Computed values

LaZnAsN in R3m / r2SCAN+D3(BJ)-ATM+SOC / ΔEf -0.9 eV/atom
LaTaN₂O in Ima2 / r²SCAN / hole effective mass (harmonic mean over directions) 1.467 m_e
InGaAlP₃ in Cc / r²SCAN (remark: without LO-TO splitting) / highest optical phonon frequency at Γ 436 1/cm
Cs2CuCl in Cmcm, on the lattice of Cs2AgCl / PBEsol (remark: without LO-TO splitting) / highest optical phonon frequency at Γ 152 1/cm
Nb₃Se₂Te₄ in P3m1, at 4 GPa / HISS / calculated E_gap 0.0 eV
Ti₂WIn in P4/mmm / PBEsol / bulk modulus B0 146 GPa
Mg₃InSc₄Ni₂ in Amm2 / PBEsol / atomic volume 19 Å³/atom
Sc₃Se in Cmcm / PBEsol / elastic Debye temperature θD 387.9 K
VCu₃ in Fm3̄m / SevenNet-l3i5 (machine-learned potential) / frequency of the lowest Γ-point optical mode (negative values denote imaginary frequencies) 170.6 1/cm
Ge₃Si in R3m / optB86b-vdW (remark: doubtful: it includes the strain energy of another functional's geometry) / ΔEf 0.0 eV/atom
Bi₂O₂S in P3̄m1, +1% equibiaxial strain in (0001) / SOGGA11 / calculated minimum direct energy gap 2.173 eV
CuInSn in P6₃mc / PET-OMat-S (machine-learned potential) / elastic constant C44 20.82 GPa / Poisson's ratio νH in the Hill approximation 0.373 / polycrystalline longitudinal sound velocity 3.112 km s⁻¹ / polycrystalline shear wave velocity 1.400 km s⁻¹ / elastic Debye temperature θD 167.1 K
TaNiSi in F4̄3m, -2% equibiaxial strain in (001) / PBEsol+DMFT / max. long-lived d moment (PM state) 0.046 μ_B / largest unscreened (instantaneous) d-shell local moment 1.032 μ_B / quasiparticle mass enhancement 1/Z 1.055
SrCa₃Ge₂O₈ in Pm / rigid-ion Morse (force field) / GH 68.47 GPa / Young's modulus E in the Hill approximation 176.8 GPa / Poisson's ratio νH in the Hill approximation 0.291 / polycrystalline longitudinal sound velocity 7.107 km s⁻¹ / polycrystalline shear wave velocity 3.859 km s⁻¹ / elastic Debye temperature θD 553.6 K
VAu in P4/mmm / PBEsol / ΔEf 0.0 eV/atom
Ti5Ga in Cmmm / MACE-MPA-0 (machine-learned potential) / frequency of the lowest Γ-point optical mode (negative values denote imaginary frequencies) 125.5 1/cm
In₃BN₃P in P3m1, +2% equibiaxial strain in (112̄0) / PBEsol (remark: doubtful: the smearing may have much effect on the result; without LO-TO splitting) / highest optical phonon frequency at Γ 856 1/cm
CsRbGaInO₄ in P2/m / r2SCAN+D3(BJ) (remark: doubtful) / hole effective mass (harmonic mean over directions) 1.443 m_e
Nb₃Ir in Pm3̄n, +1% equibiaxial strain in (001) / AM05 / DOS within ~0.2 eV of EF 0.673 states/eV per atom / strain energy per atom 5.240 meV/atom / ⟨σ∥⟩ (tension positive) 5.025 GPa
MgNbPd₆ in P4/mmm / LAK / atomic volume 16 Å³/atom
AgAlTe2 in R-3m / PBEsol (remark: doubtful: the gap is so narrow that the bands may be inverted) / hole effective mass (harmonic mean over directions) 0.381 m_e
VAu₂ in I4/mmm / TPSS (remark: not the ground state) / net spin moment 0.6 μ_B/atom
HfPt₂Se₆ in P3̄m1, at 8 GPa / LDA (VWN) / DOS within ~0.2 eV of EF 0.161 states/eV per atom
MgLaScCd in F4̄3m / HSE03 / atomic volume 27 Å³/atom